Formula, Symmetry, Case, Functional, Result
CdO3V(011) slab, "Pnma, #62", -, r2SCAN+rVV10, ionization potential 4.83 eV
Al6CoCu3(10-14) slab, "P3m1, #156", no spin, r2SCAN, surface energy γ 1.62 J/m²
PdSe2Sn, "Pmn21, #31", -, r2SCAN+rVV10, net spin moment 0.00 μB/atom
strontium metaborate (SrB2O4), "Pbcn, #60", (001) facet, r2SCAN, surface energy γ 0.38 J/m²
Ge2MgTm2(210) slab, "P4/mbm, #127", -, r2SCAN, surface energy γ 1.42 J/m²
Ag3Au2Sn, Fddd, (111) surface, r2SCAN, surface energy γ 0.79 J/m²
BaMn2O4, P21/m, -, "HSE06, on the structure from r2SCAN+U, of the electrons alone, at long wavelengths", birefringence δ 0.290; index of refraction (n) 2.045
AlCl8Sb, "Cmcm, #63", -, r2SCAN+rVV10, formation energy per atom -1.25 eV/atom